DFT results

Q: What does DFT-LDA give for NbN (Fm-3m)?
A: The mean density of states in a window of roughly ±0.2 eV centred on EF is 0.465 states/eV per atom.

Task: estimate the GGA-PBEsol result for Pb2ZrNbO6 (P4/mmm).
Answer: mean density of states in a window of roughly ±0.2 eV centred on EF 0.410 states/eV per atom

Q: What does GGA-PBEsol give for SnGeSi (C2/m) (under biaxial strain of +1% in the (001) plane)?
A: The mean density of states in a window of roughly ±0.2 eV centred on EF is 0.083 states/eV per atom, the E(ε) − E(0) is 1.709 meV/atom and the average in-plane normal stress (+ tensile, − compressive) is 1.170 GPa.

Task: estimate the r²SCAN result for TiTaO4 (Cmmm) (in the YTaO4 lattice).
Answer: mean density of states in a window of roughly ±0.2 eV centred on EF 0.285 states/eV per atom, spin polarization near EF 93.26 % and largest local magnetic moment (spin contribution) 0.830 μ_B

Q: What does DFT-LDA give for L12 TiPt3 (under biaxial strain of +1.2% in the (001) plane)?
A: The mean density of states in a window of roughly ±0.2 eV centred on EF is 0.418 states/eV per atom and the average electron speed at the Fermi level is 2.557 10⁵ m/s.

Q: What does PW91 give for NiAgSe2S2 (P2/m)?
A: The mean density of states in a window of roughly ±0.2 eV centred on EF is 0.530 states/eV per atom.

Q: What does RPBE give for TiVO4 (Cmmm) (-3% uniaxial strain parallel to [010])?
A: The mean density of states in a window of roughly ±0.2 eV centred on EF is 0.601 states/eV per atom, the spin polarization near EF is 99.98 % and the largest local magnetic moment (spin contribution) is 0.963 μ_B.

Task: estimate the GGA-PBEsol result for Cu3Sn (P-6m2).
Answer: mean density of states in a window of roughly ±0.2 eV centred on EF 0.420 states/eV per atom

Q: What does SCAN give for ZrOHCl (Pmm2) (under biaxial strain of +1.6% in the (001) plane)?
A: The mean density of states in a window of roughly ±0.2 eV centred on EF is 0.492 states/eV per atom and the average electron speed at the Fermi level is 2.195 10⁵ m/s.

Task: estimate the PW91 result for NbAs (P-6m2).
Answer: mean density of states in a window of roughly ±0.2 eV centred on EF 0.213 states/eV per atom

Task: estimate the MS2 result for Ta2PSbS2 (Cm) (+0.75% [010]/[100] shear strain).
Answer: mean density of states in a window of roughly ±0.2 eV centred on EF 0.331 states/eV per atom

Task: estimate the GGA-PBEsol result for TaMoC2 (P-6m2) (on the lattice of TaNbC2).
Answer: mean density of states in a window of roughly ±0.2 eV centred on EF 0.463 states/eV per atom and average electron speed at the Fermi level 5.494 10⁵ m/s

Q: What does GGA-PBEsol give for Pt7Rh3 (P3m1)?
A: The mean density of states in a window of roughly ±0.2 eV centred on EF is 1.848 states/eV per atom and the spin polarization near EF is 0.43 %.

Task: estimate the r2SCAN+rVV10 result for GeSSe (P3m1).
Answer: mean density of states in a window of roughly ±0.2 eV centred on EF 0.160 states/eV per atom

Q: What does GGA-PBEsol give for rock-salt ZnS (Fm-3m)?
A: The mean density of states in a window of roughly ±0.2 eV centred on EF is 0.249 states/eV per atom, the average electron speed at the Fermi level is 3.600 10⁵ m/s and the total energy with respect to the P63mc structure (form 1) is 270.7 meV/atom.

Q: What does GFN1-xTB (tight binding) give for ordered Si0.125Ge0.875 (Cm) (under 1 GPa)?
A: The mean density of states in a window of roughly ±0.2 eV centred on EF is 0.042 states/eV per atom.